First-principles data

With DD-RSH-CAM, we obtain for Ru replacing Sn in ordered inverse spinel Zn2SnO4 [P4122] a Ru–O nearest-neighbour bond length for charge +2 of 1.85 Å, a Ru off-site displacement, q = +2 of 0.09 Å, a Ru–O nearest-neighbour bond length for charge +1 of 1.88 Å, a Ru off-site displacement, q = +1 of 0.00 Å, a Ru–O nearest-neighbour bond length for charge 0 of 1.95 Å and a Ru off-site displacement, q = 0 of 0.03 Å.